Computed values

When tetragonal YCr4C4 [I4/m] is calculated with DFT (r2SCAN), the ΔEf is -0.18 eV/atom.